crystal  case  functional  remark  result
vacancy-compensated Nd-doped Pca2₁ HfO2, Nd on 6.25% of cation sites and vacancies on 1.56% of O sites  at zero stress, single quasirandom Hf30Nd2O63 supercell without domain walls, tensor axes: 1 long axis, 3 along P (P = 0 in fluorite)  DFT-LDA  not checked against measurements  elastic constant C44 90 GPa; elastic constant C55 88 GPa; elastic constant C66 124 GPa
a regular Al-O bond near the interface of amorphous Al2O3 on β-Ga2O3(-201)  1.7 Å into the amorphous Al2O3 from interface 1, total charge 0, reaction: among the atoms of Al-O + H2, a step that breaks Al-O and forms Al-H  HISS  one path at one site in one model; a more direct path may be much lower; an end point may not be fully relaxed; the path dips below its start; not checked against measurements  E_TS − E_IS 0.22 eV